Compound & Symmetry & Case & expt. & Theory & Formation energy per atom [eV atom⁻¹] \\
\hline
Mn4Co4NiSn & R3m & - & - & GGA-PBE & -0.03 \\
O1 S8 & Pca2$_1$ & - & - & rev-vdW-DF2 & -0.14 \\
Fe1 Li1 Pd2 & Fm$\bar{3}$m & - & - & GGA-PBE & -0.23 \\
Cl6 Cu1 Mn1 Tl2 & Cmmm & - & - & r²SCAN+U+rVV10 & -1.19 \\
NaMgCoH4 & I4mm & - & - & r²SCAN & -0.20 \\
Cu1 S7 Sn1 Y3 & P6$_3$ & - & - & r²SCANh & -1.70 \\
Al3 Pd1 Si2 Y3 & P$\bar{6}$2m & - & - & r²SCAN & -0.85 \\
La2NiSb2 & P63/mmc & - & - & r²SCAN & -1.18 \\
hexagonal Cd(OH)$_2$ & - & - & formation enthalpy -560.7 kJ/mol (298.15 K, precipitated) & r²SCAN+rVV10 & -1.19 \\
LuInO3 & R3c & - & - & r²SCAN & -2.81 \\
Al1 Ta3 Te4 W1 & Ima2 & spin-paired calculation & - & r²SCAN+rVV10 & -0.33 \\
As3 Cs1 Mn3 Na2 & P4/nmm & - & - & r²SCAN & -0.64 \\